Calculated properties

RPBE//rev-vdW-DF2 predicts that SiICH₃* → SiCH₃* + I* on the Si-terminated tetragonal WSi₂(112) surface (remark: the saddle is mainly another motion than the bond's breaking) has an activation barrier relative to the adsorbed reactant of 0.15 eV.
r2SCAN gives silicon-doped wurtzite AlN (6.25% of the cation sites) with 2.08% compensating cation vacancies (zero stress, one Al₄₄Si₃N₄₈ special quasirandom structure (SQS), single-domain) (remark: not checked against measurements) a stiffness coefficient C11 of 396 GPa, a stiffness coefficient C12 of 133 GPa, a stiffness coefficient C13 of 101 GPa, a stiffness coefficient C33 of 374 GPa and a stiffness coefficient C44 of 120 GPa.
r2SCAN+rVV10 predicts that the band of the bend of SiH bonded to Ru and three Si (the higher in wavenumber of 2 such; one mode per cell) at the reacting site after the step Si-H* + RuCp2 → Si-Ru(C5H5)* + CpH on H/Si(100)-(2×1) at 1 ML coverage (one H on each dimerized Si) (1.2 nm² supercell) (remark: not checked against measurements; this method's intensities are noisy on Si and Ge, and weak ones by twofold or more; the product may have lower forms) has a per-cell infrared absorption intensity for light polarized normal to the surface of 15 km/mol.
r2SCAN-D4//ωB97X-D3(BJ) gives gaseous Ti(NH2)(NMe2) (name: amido(dimethylamido)titanium) (remark: not checked against measurements; a structure keeps a stray imaginary mode) an ionization energy without geometry relaxation of 6.10 eV, an adiabatic ionisation energy of 6.05 eV, an EA (vertical) of 0.16 eV and an EA (adiabatic) of 0.21 eV.
one-shot HSE06 on r2SCAN+rVV10 orbitals and geometries gives an unsupported 6-cation-layer HfO₂ (110) slab cleaved from the tetragonal P42/nmc phase (Miller indices referred to a 3.6 × 3.6 × 5.2 Å cell, 1 HF adsorbed per 26 Å² surface cell on each side) (remark: not checked against measurements; it may have no barrier to the lower form; the bare film was held to its symmetry; sensitive to the arrangement of H; only metastable) an ionisation energy minus that of the adsorbate-free film (taken from the bulk valence band edge, mean of both sides) of -0.11 eV.
HSE06 predicts that interstitial platinum in alpha-quartz SiO₂ (space group P3₂21) (μ_tot(q = +1) = 1 μB, μ_tot(q = 0) = 0 μB) has a configuration-coordinate difference ΔQ between the q = +1 and q = 0 equilibrium geometries of 8.45 amu^½ Å and a largest atomic displacement between the +1 and 0 charge states of 0.41 Å.
RPBE molecular dynamics predicts that one impact of a neutral 15 eV Ar atom on restructured a-Si₃N₄ with NH₂ and NH (incident along the normal, aimed at a point 0.1 Å from the middle of the widest gap between the top atoms, on a line that passes 1.87 Å from H 2.1 Å below the top and 0.54 Å from N 3.1 Å below the top, slab at 0 K) (remark: not checked against measurements; one trajectory, not a mean; a learned potential made the glass) has an Ar kinetic energy after reflection of 2.50 eV and a fraction of incident energy retained by the reflected Ar of 16.7 %.
ωB97M-V//ωB97X-D3(BJ) predicts that the gas-phase dissociation SnMe3(NH2)⁺ → SnMe3⁺ + NH2 (remark: not checked against measurements) has a dissociation energy at 0 K of 1.44 eV.